tetragonal Pb$_2$Zn$_2$SeTe$_3$ in P$\bar{4}$m2, #115, at 1.5 GPa by r2SCAN meta-GGA → median energy of optical excitations 3.575 eV
tetragonal CdS in P4$_2$/mnm, #136 by rVV10 (remark: doubtful: it includes the strain energy of another functional's geometry) → formation energy -0.7 eV per atom; vs experimental value: CdS (α (hexagonal), P63mc): formation enthalpy -162 kJ/mol (298 K)
monoclinic Cr$_3$PtAu$_4$ in P2/m, #10, under uniaxial strain of -1.2% in the [100] direction by DFT (PBEsol) → magnetic moment 0.0 μ_B/atom
rhombohedral Ba$_2$BiI in R$\bar{3}$m, #166 by DFT (PBEsol) → K$_0$ 21 GPa